{"formula": "diamond cubic Si", "sg": "Fd-3m", "case": "Al on Si's site next to interstitial Cr, charge +1, spin 2, about Cs symmetry, nucleus: Si with 4 Si at 2.33 to 2.41 Å and 1 Cr at 2.55 Å, 2.55 Å from the atom with the most spin", "xc": "PBEsol on HSE06 geometries", "∫(ρ↑ − ρ↓) dV over the atom's Voronoi cell [electrons]": 0.084}
{"formula": "beta-Si3N4", "sg": "P63/m", "case": "Si on N's site next to a vacancy of N, charge -3, spin 1/2, on the N site with 3 Si at a mean 1.74 Å and the N site with 3 Si at a mean 1.74 Å, about C1 symmetry, nucleus: Si with 4 N at 1.69 to 1.75 Å, 5.23 Å from the atom with the most spin", "xc": "HSE", "∫(ρ↑ − ρ↓) dV over the atom's Voronoi cell [electrons]": 0.012, "s contribution to the site's PAW-sphere spin magnetisation [electrons]": 0.005, "integrated p spin density inside the atomic PAW sphere [electrons]": 0.006, "N_d↑ − N_d↓ in the atom's PAW sphere [electrons]": 0.001}
{"formula": "α-quartz SiO2", "case": "C-As pair (C_Si–As_Si), charge 0, spin 1/2, about C1 symmetry, nucleus: Si with 4 O at 1.61 to 1.62 Å, 3.18 Å from the atom with the most spin", "xc": "r²SCAN on HSE06 geometries", "remark": "this charge is never the stable one", "∫(ρ↑ − ρ↓) dV over the atom's Voronoi cell [electrons]": 0.006}
{"formula": "4H-SiC", "sg": "P6_3mc", "case": "C-B pair (C_i–B_C), 4H polytype, charge 0, spin 1/2, on the quasi-cubic site of C, about Cs symmetry, nucleus: Si with 4 C at 1.91 to 1.94 Å, 2.49 Å from the atom with the most spin", "xc": "r²SCAN on HSE06 geometries", "remark": "this charge is never the stable one", "∫(ρ↑ − ρ↓) dV over the atom's Voronoi cell [electrons]": 0.033}
{"formula": "monoclinic HfO2", "sg": "P21/c", "case": "La on Hf's site next to a vacancy of O, charge 0, spin 1/2, on the O site with 3 Hf at a mean 2.08 Å, about C1 symmetry, nucleus: La with 7 O at 2.23 to 3.13 Å, part of the defect, 3.74 Å from the atom with the most spin", "xc": "r²SCAN on HSE06 geometries", "∫(ρ↑ − ρ↓) dV over the atom's Voronoi cell [electrons]": 0.203}
{"formula": "HfZrO4", "sg": "Pc", "case": "H-vacancy pair (H_i–Va_O), polar orthorhombic phase, Hf and Zr in alternate (001) planes, charge -2, spin 1/2, on the O site with 1 Hf and 2 Zr at a mean 2.11 Å, about C1 symmetry, nucleus: Zr with 1 H at 1.99 Å and 6 O at 2.12 to 2.48 Å, with the most spin", "xc": "r²SCAN on HSE06 geometries", "∫(ρ↑ − ρ↓) dV over the atom's Voronoi cell [electrons]": 0.354}
{"formula": "Si2N2O", "sg": "Cmc21", "case": "Ti on Si's site, charge -2, spin 1, about C1 symmetry, nucleus: Si with 1 O at 1.64 Å and 3 N at 1.65 to 1.75 Å, 3.07 Å from the atom with the most spin", "xc": "DD-PBE0 on HSE06 geometries", "remark": "this charge is never the stable one; the ground state is unsure", "∫(ρ↑ − ρ↓) dV over the atom's Voronoi cell [electrons]": 0.011}